Simulation summary

formula	case	method	remark	reduction in lattice thermal conductivity at room temperature [%]	defect-induced thermal resistivity at room temperature [m K/kW]
4H-silicon carbide	Cu incorporated on the C sublattice, 4H polytype, quasi-cubic C site, charge q = 0, spin moment 3 μB, defect density 1 × 10²⁰ cm⁻³, orientational average	HSE06 (partly with r²SCAN force constants) + T-matrix and Boltzmann transport	the same calculation in r2SCAN missed its lab check; leaves out scattering by the defect's spin or reorientation; from a small supercell, whose images affect the defect strongly	63	3.6